DFT results

According to r2SCAN+rVV10 on r2SCAN geometries, one impact of a neutral 35 eV Ar atom on clean MgO(100) (incident along the normal, aimed at a point 0.1 Å from the middle of the widest gap between the top atoms, on a line that passes 1.40 Å from O at the top and 1.45 Å from Mg at the top, slab at 0 K, at the moment of the greatest force on the projectile) (remark: not checked against measurements; one trajectory, not a mean) has a potential energy relative to the slab at rest and the projectile at infinity of 14.73 eV.

According to r2SCAN+rVV10, one Ne atom in Al2SiO5 with an amorphous structure (static geometry at the minimum-energy site of one simulation cell, centre 2.49 Å from the closest atom of the guest-free glass, closest contact Ne···O = 2.69 Å) (remark: a learned potential made the glass; bonds of the glass change; counted from a lower form of the glass) has a rigid-host harmonic ω_max of the guest of 190 cm⁻¹, a 2nd highest harmonic frequency of the guest (host atoms fixed) of 130 cm⁻¹ and a 3rd highest harmonic eigenfrequency of the guest with the glass immobilised of 90 cm⁻¹.

According to r2SCAN meta-GGA, an O atom (bonded to 4 Zn; 3.56 Å from the defect) at interstitial H (charge -1; as a hydroxyl; nearest metals Zn at 2.2 Å, Zn at 2.4 Å, Zn at 2.5 Å, Zn at 2.5 Å and Zn at 2.6 Å) in amorphous indium zinc oxide with an atomic In:Zn ratio of 1:3 (remark: not checked against measurements; a learned potential made the glass; it may ionize in a larger cell; metals trap two of the electrons, and in HSE06 such forms are almost never as stable as charge +1; without the cell's charged background, about 0.2 eV higher per unit of positive charge; with the core hole its sign may differ) has an initial-state O 1s core-level binding energy shift relative to the O average in the defect-free film of -1.07 eV and an initial-state contribution to the O 1s binding energy shift, referenced to the same atom with no defect present of -0.48 eV.

At the BEEF-vdW on rescaled rev-vdW-DF2 geometries level, subsurface interstitial C under the Si/Ti-terminated C54-TiSi2(131) surface (cell axes ordered a < b < c, 1.4 C/nm², most stable subsurface site (0–2.15 Å)) (remark: the same calculation in rev-vdW-DF2 missed its lab check on pure metals; a host atom moved far off its site) shows a reaction energy for CH4(g) → C(absorbed) + 2 H2(g) (negative if exothermic) of 2.14 eV and an energy referenced to carbon adsorbed on the surface of 0.34 eV.

According to HSE06 hybrid DFT, Al on Y's site in cubic Y2O3 [Ia-3] (charge +1, spin 1/2, on the Y site with 6 O at a mean 2.28 Å, about C1 symmetry) has a total spin population on the Al atoms of -0.01 electrons, a total spin population on the O atoms of 1.03 electrons and a total spin population on the Y atoms of -0.03 electrons.

At the HSE06 on r2SCAN geometries level, an O atom (bonded to 1 In, 1 Ga and 1 Zn; 3.62 Å from the defect) at an O vacancy (charge 0; the missing O was bonded to 1 In, 1 Ga and 1 Zn; nearest metals Ga at 1.5 Å, In at 1.8 Å, Zn at 2.5 Å, Ga at 3.3 Å and Ga at 3.5 Å) in amorphous In-Ga-Zn oxide (In:Ga:Zn = 1:4:1) (remark: such values missed their lab check; a learned potential made the glass) shows a C_Q(¹⁷O) of -4.78 MHz.

At the rev-vdW-DF2//r2SCAN+rVV10 level, the reaction O-Ti(NMe2)3* → O-TiH(NMe2)2* + MeN=CH2 (β-hydride elimination; following O-H* + Ti(NMe2)4 → O-Ti(NMe2)3* + HNMe2; the grafted Ti is bonded to one O of the surface) on hydroxylated anatase TiO2(001), with 4.7 terminal OH per nm² (1.28 nm² cell) (remark: not checked against measurements; the starting surface has a lower form) shows an E_rxn to fully separated products of 2.51 eV, a reaction energy to the separated products at the best site found of 2.09 eV, a reaction energy ΔE before by-product desorption, products adsorbed of 1.70 eV and a desorption energy of the gas-phase product of 0.81 eV.

At the DFT-LDA level, MoSSe bilayer (SMoSe/SeMoS from the bottom) with AbA AbA registry (ε_biaxial = +4%, registry given bottom first, anions in caps) (remark: not checked against measurements) shows a total energy minus that of the AbA BcB stacking sequence of 80.62 meV per unit cell and a vertical separation between the closest atomic planes of neighboring layers of 3.802 Å.